Computed values

Zn5SSe2Te2 (R3m), (11-20) surface, 4.1 Å film | SevenNet-0 (machine-learned potential) | specific surface energy: 0.17 J/m²